First-principles data

Within r²SCAN with HSE06 band edges, the Ag_i defect in wurtzite aluminum nitride (P63mc) is found to have a number of unpaired electrons per defect of charge +3 of 0.00, a number of unpaired electrons per defect of charge +2 of 1, a number of unpaired electrons per defect of charge +1 of 0.00, a number of unpaired electrons per defect of charge 0 of 1 and a number of unpaired electrons per defect of charge -1 of 0.00.

Within r²SCAN with HSE06 band edges, the Al_Si defect in cubic Mg2Si (magnesium silicide) (Fm-3m) is found to have a number of unpaired electrons per defect of charge 0 of 1 and a number of unpaired electrons per defect of charge -1 of 0.00.